Calculated properties

Formula  System  Method  Remark  Nuclear quadrupole coupling constant C_Q of ¹⁷O [MHz]  Electric-field-gradient (EFG) asymmetry η
amorphous-phase InGaZnO₄  O atom (neighbours Zn at 1.87 Å (which has 4 O), Zn at 1.87 Å (3 O), In at 2.05 Å (5 O); 2.54 Å from the defect) at an O vacancy (charge +2; the missing O was bonded to 1 In, 1 Ga and 1 Zn; nearest metals In at 2.1 Å, Zn at 2.2 Å, Ga at 2.4 Å, Zn at 2.9 Å and Zn at 3.0 Å)  DFT-r2SCAN  such values missed their lab check; a learned potential made the glass  5.20  0.26